Simulation summary

We ran HSE06 on the (110) surface of MgZnS2 [Pmn21] (10.1 Å film) and found that its mean distance to the nearest neighbour is 2.319 Å, its distance between the film's outermost nuclei is 8.320 Å and its shortest distance between two atoms is 2.211 Å. When a (11-20) slab of Nb4CuGaC2 [P-6m2] (4.7 Å slab) is calculated with PBEsol, the mean distance to the nearest neighbour is 2.243 Å, the distance between the film's outermost nuclei is 3.369 Å and the shortest distance between two atoms is 2.072 Å. We ran HSE06 on a (001) slab of RhTaO4 [P2/c] (10.2 Å slab) and found that its mean distance to the nearest neighbour is 1.912 Å, its distance between the film's outermost nuclei is 9.309 Å and its shortest distance between two atoms is 1.830 Å. When a (11-20) slab of Cr2InCl6 [P-31m] (9.3 Å slab) is calculated with r2SCAN, the mean distance to the nearest neighbour is 2.413 Å, the distance between the film's outermost nuclei is 8.986 Å and the shortest distance between two atoms is 2.313 Å. When a (100) slab of Fe3PtNi2 [Pmma] (7.3 Å slab) is calculated with PBEsol, the mean distance to the nearest neighbour is 2.448 Å, the distance between the film's outermost nuclei is 5.605 Å and the shortest distance between two atoms is 2.387 Å. We ran PBEsol on a (10-10)-oriented film of Mg3Ir2PdIn3 (~13 Å thick, indexed on the ordered crystal's axes, outermost In replaced by Ga) and found that its mean distance to the nearest neighbour is 2.630 Å, its height between the outermost atoms is 11.64 Å and its distance from a replaced site to the nearest atom of the rest of the film is 2.405 Å. When a (10-10) slab of Y2Rh3Si [P6_3/mmc] (9.5 Å slab) is calculated with r2SCAN, the mean distance to the nearest neighbour is 2.590 Å, the distance between the film's outermost nuclei is 8.207 Å and the shortest distance between two atoms is 2.437 Å. We ran PBEsol on a (110) slab of Rh3Co7 [Amm2] (5.8 Å slab) and found that its mean distance to the nearest neighbour is 2.395 Å, its distance between the film's outermost nuclei is 5.251 Å and its shortest distance between two atoms is 2.260 Å. When a (100) slab of Ti3C [Immm] (9.1 Å slab) is calculated with r2SCAN, the mean distance to the nearest neighbour is 2.069 Å, the distance between the film's outermost nuclei is 8.071 Å and the shortest distance between two atoms is 2.005 Å. When a (100) slab of KFeAs [P4/nmm] (9.6 Å slab) is calculated with PBEsol, the mean distance to the nearest neighbour is 2.593 Å, the distance between the film's outermost nuclei is 8.703 Å and the shortest distance between two atoms is 2.253 Å. We ran HSE06 on a (110) slab of CsBr2 [I4/mmm] (6.9 Å slab) and found that its mean distance to the nearest neighbour is 2.987 Å, its distance between the film's outermost nuclei is 3.596 Å and its shortest distance between two atoms is 2.403 Å. When a (11-20) slab of ScAl2 [P6/mmm] (8.9 Å slab) is calculated with r2SCAN, the mean distance to the nearest neighbour is 2.737 Å, the distance between the film's outermost nuclei is 6.929 Å and the shortest distance between two atoms is 2.582 Å. We ran r2SCAN on a (100) slab of MgLaIrSi2 [I-4m2] (8.2 Å slab) and found that its mean distance to the nearest neighbour is 2.580 Å, its distance between the film's outermost nuclei is 6.572 Å and its shortest distance between two atoms is 2.392 Å. We ran r²SCAN+rVV10 on a two-dimensional (2D) nanosheet of WMoS2Te2 [Pm] (1-layer) and found that its mean distance to the nearest neighbour is 2.501 Å, its height between the outermost atoms is 3.866 Å, its lattice constant a is 3.346 Å and its lattice constant b is 5.729 Å. When the (110) surface of La5Se4S [I4/mmm] (12.0 Å film) is calculated with r2SCAN, the mean distance to the nearest neighbour is 2.961 Å, the distance between the film's outermost nuclei is 9.504 Å and the shortest distance between two atoms is 2.834 Å. We ran HSE06 on a (100) slab of GaAl2AsSb2 [I-4m2] (6.4 Å slab) and found that its mean distance to the nearest neighbour is 2.557 Å, its distance between the film's outermost nuclei is 4.864 Å and its shortest distance between two atoms is 2.453 Å. We ran r2SCAN on a (110) slab of Cu2HgGeS2Se2 [Fmm2] (11.2 Å slab) and found that its mean distance to the nearest neighbour is 2.318 Å, its distance between the film's outermost nuclei is 11.00 Å and its shortest distance between two atoms is 2.170 Å. We ran r2SCAN on a (100) slab of Zn2Cr3O8 [C2/m] (9.5 Å slab) and found that its mean distance to the nearest neighbour is 1.844 Å, its distance between the film's outermost nuclei is 7.545 Å and its shortest distance between two atoms is 1.809 Å. We ran r2SCAN on a (101) slab of WNi3Zn2 [P4/mmm] (10.3 Å slab) and found that its mean distance to the nearest neighbour is 2.469 Å, its distance between the film's outermost nuclei is 9.478 Å and its shortest distance between two atoms is 2.429 Å. We ran r2SCAN on the (100) surface of Mg2Ag2In [P4/mbm] (3.8 Å film) and found that its mean distance to the nearest neighbour is 2.823 Å, its distance between the film's outermost nuclei is 2.286 Å and its shortest distance between two atoms is 2.769 Å. We ran r2SCAN on a (100) slab of SrCa2Zn2 [Cmmm] (4.4 Å slab) and found that its mean distance to the nearest neighbour is 2.871 Å, its distance between the film's outermost nuclei is 2.421 Å and its shortest distance between two atoms is 2.477 Å. When the (11-20) surface of Hf4GePN2 [P-6m2] (6.6 Å film) is calculated with r2SCAN, the mean distance to the nearest neighbour is 2.276 Å, the distance between the film's outermost nuclei is 5.470 Å and the shortest distance between two atoms is 2.114 Å. We ran r2SCAN on a (001) slab of rock-salt gallium phosphide (10.2 Å slab) and found that its mean distance to the nearest neighbour is 2.471 Å, its distance between the film's outermost nuclei is 7.695 Å and its shortest distance between two atoms is 2.458 Å. When a two-dimensional (2D) nanosheet of ordered Mg0.5Cd0.5I2 [P2/m] (2-layer stack) is calculated with HSE06+D3, the mean distance to the nearest neighbour is 2.938 Å, the height between the outermost atoms is 10.46 Å and the mean spacing of the layers is 7.064 Å.